Within HISS, a (100) slab of Ti6RuFe (film thickness ca. 11 Å, Miller indices {110} in the underlying tetragonal lattice, Ni substitution at the outermost Fe positions) is found to have a N(E) within ~0.2 eV of EF of 0.724 states/eV per atom.

Within DFT (LDA), the (010) facet of Ga5Ge [Cmmm] (film thickness 11.9 Å) (remark: doubtful) is found to have a N(E) within ~0.2 eV of EF of 0.404 states/eV per atom.

The (010) facet of MnFe6Al5 [Cmmm] (film thickness 18.0 Å) was studied in BLYP, where its N(E) within ~0.2 eV of EF equals 1.080 states/eV per atom, its spin polarization ratio near the Fermi energy equals -26.89 % and its largest single-site spin moment (m_max) equals 1.890 μB.

LuPo [Fm-3m] was studied in DFT-HSE06, where its N(E) within ~0.2 eV of EF equals 0.598 states/eV per atom and its average Fermi velocity equals 7.860 10⁵ m/s.

The (100) facet of IrNi4 [I4/m] (film thickness 8.4 Å) was studied in DFT-r2SCAN, where its N(E) within ~0.2 eV of EF equals 1.099 states/eV per atom, its spin polarization ratio near the Fermi energy equals -59.12 % and its largest single-site spin moment (m_max) equals 0.971 μB.

Within DFT-HSE06, the (100) surface of LaPdGeP [P4/nmm] (10.4 Å film) is found to have a N(E) within ~0.2 eV of EF of 0.478 states/eV per atom.

Within N12, the (100) facet of CaPt2AlSi [P4/nmm] (film thickness 12.4 Å) is found to have a N(E) within ~0.2 eV of EF of 0.504 states/eV per atom.

Within r2SCAN+D3(BJ), the (10-10) facet of La6AlSb2 [P-62m] (film thickness 14.7 Å) is found to have a N(E) within ~0.2 eV of EF of 1.398 states/eV per atom.

TiWO3 [C2/m] was studied in DFT (LDA), where its N(E) within ~0.2 eV of EF equals 0.562 states/eV per atom.

Within SOGGA, the (110) surface of In2Se [C2/m] (7.8 Å film) is found to have a N(E) within ~0.2 eV of EF of 0.250 states/eV per atom.

The (100) facet of NbRuAu [Cmcm] (film thickness 9.2 Å) was studied in vdW-DF, where its N(E) within ~0.2 eV of EF equals 0.875 states/eV per atom.

The (110) facet of V3Au2 [I4/mmm] (film thickness 8.6 Å) was studied in DFT-r2SCAN, where its N(E) within ~0.2 eV of EF equals 0.756 states/eV per atom.

Zn2In3 [P4/mbm] was studied in DFT-r2SCAN, where its N(E) within ~0.2 eV of EF equals 0.387 states/eV per atom.

The (100) facet of V7Cr [I4/mmm] (film thickness 10.4 Å) was studied in DFT-HSE06, where its N(E) within ~0.2 eV of EF equals 1.036 states/eV per atom.

Within r2SCAN+SOC, ScZr2Rh4Zn [R-3m] is found to have a N(E) within ~0.2 eV of EF of 0.585 states/eV per atom.

Within rev-vdW-DF2, the (11-20) facet of BaMgZn2Ga2 [P-3m1] (film thickness 6.6 Å) is found to have a N(E) within ~0.2 eV of EF of 0.368 states/eV per atom.

Within DFT-r2SCAN, the (100) facet of Mg2Sn5 [P4/mbm] (film thickness 5.2 Å) (remark: doubtful) is found to have a N(E) within ~0.2 eV of EF of 0.488 states/eV per atom.

The (100) facet of Rh8Cu [I4/mmm] (film thickness 8.0 Å) was studied in HSEsol, where its N(E) within ~0.2 eV of EF equals 0.793 states/eV per atom.

The (010) surface of MgMnZn6 [Amm2] (4.1 Å film) was studied in DFT-r2SCAN, where its N(E) within ~0.2 eV of EF equals 0.407 states/eV per atom and its largest single-site spin moment (m_max) equals 3.808 μB.

Within DFT-HSE06, the (110) facet of Ag3CuAl2 [P4mm] (film thickness 8.6 Å) is found to have a N(E) within ~0.2 eV of EF of 0.256 states/eV per atom.

The (010) facet of cobalt sulfarsenide [Pmn21] (film thickness 4.5 Å) was studied in vdW-DF2, where its N(E) within ~0.2 eV of EF equals 0.583 states/eV per atom.

Within DFT (LDA), LaIrSbO [P4/nmm] is found to have a N(E) within ~0.2 eV of EF of 0.348 states/eV per atom.

The (11-20) facet of Sc4Pt3Ga [R-3m] (film thickness 4.6 Å) was studied in DFT-PBEsol, where its N(E) within ~0.2 eV of EF equals 0.785 states/eV per atom.

The (110) facet of CoPt5Cu4 [P4/mmm] (film thickness 7.7 Å) was studied in DFT-HSE06, where its N(E) within ~0.2 eV of EF equals 0.310 states/eV per atom, its spin polarization ratio near the Fermi energy equals 0.36 % and its largest single-site spin moment (m_max) equals 2.489 μB.

Within DFT (LDA), MgRh3In2 [P-3m1] is found to have a N(E) within ~0.2 eV of EF of 0.248 states/eV per atom.

The (001) facet of HfNbSn [I4/mmm] (film thickness 15.2 Å) was studied in DFT-HSE06, where its N(E) within ~0.2 eV of EF equals 0.258 states/eV per atom.

Within r2SCAN+SOC, the (101) facet of MoSi2-type Au2Al (film thickness 9.3 Å) is found to have a N(E) within ~0.2 eV of EF of 0.327 states/eV per atom.

Within DFT-PBEsol, the (110) facet of TiPtCuAl [F-43m] (film thickness 4.3 Å) is found to have a N(E) within ~0.2 eV of EF of 0.875 states/eV per atom.

Within r2SCAN+SOC, the (100) facet of TaPd3 [Pmmn] (film thickness 9.1 Å) is found to have a N(E) within ~0.2 eV of EF of 0.655 states/eV per atom.

The (010) facet of Sc2ZrCoCu2Al3 [Amm2] (film thickness 5.7 Å) was studied in HISS, where its N(E) within ~0.2 eV of EF equals 0.570 states/eV per atom.

The (10-10) surface of La3Pt2NiIn3 [P-62m] (13.1 Å film) was studied in DFT-PBEsol, where its N(E) within ~0.2 eV of EF equals 0.832 states/eV per atom.

Within mBEEF, the (10-10) surface of Mg4Rh2Ag3 [P-3m1] (3.8 Å film) (remark: doubtful) is found to have a N(E) within ~0.2 eV of EF of 0.355 states/eV per atom.